DFT results

CSe2 [C2/c]
functional: rVV10
remark: without LO-TO splitting
ω_max(Γ): 1210 cm⁻¹

Ru1 Si2 Zr2 [Immm, no. 71], uniaxial [001] strain of -1%
functional: DFT-PBEsol
remark: without LO-TO splitting
ω_max(Γ): 442 cm⁻¹

SnFBr [C2/m], at 4 GPa
functional: rVV10
remark: without LO-TO splitting
ω_max(Γ): 264 cm⁻¹

Se2 Te1 [R-3m, no. 166], uniaxial [1-100] strain of +0.5%
functional: r²SCAN+D3(BJ)
remark: without LO-TO splitting
ω_max(Γ): 220 cm⁻¹

Mo1 Nb1 Se3 Te1 [P3m1, no. 156]
functional: optB88-vdW
remark: without LO-TO splitting
ω_max(Γ): 293 cm⁻¹

As2 Au1 In3 Te2 [P-4m2, no. 115]
functional: DFT-r2SCAN
remark: without LO-TO splitting
ω_max(Γ): 207 cm⁻¹

PdNi5 [P-6m2]
functional: DFT-PBEsol
remark: without LO-TO splitting
ω_max(Γ): 297 cm⁻¹

Au1 Ga1 Hf4 N2 [P-6m2, no. 187]
functional: PET-MAD-S 1.6 (machine-learned potential)
remark: without LO-TO splitting
ω_max(Γ): 515 cm⁻¹

Cu2 Ge1 Te3 [Imm2, no. 44], +2% biaxial strain parallel to (010)
functional: DFT-r2SCAN
remark: without LO-TO splitting
ω_max(Γ): 215 cm⁻¹

Ga4BP4Sb [R3m], at 6 GPa
functional: DFT-r2SCAN
remark: without LO-TO splitting
ω_max(Γ): 587 cm⁻¹

beta-MnB, +2% biaxial strain parallel to (100)
functional: DFT-PBEsol
remark: without LO-TO splitting
ω_max(Γ): 734 cm⁻¹

Cr1 F6 Ni1 [R-3, no. 148]
functional: DFT-r2SCAN
remark: not the ground state; without LO-TO splitting
ω_max(Γ): 562 cm⁻¹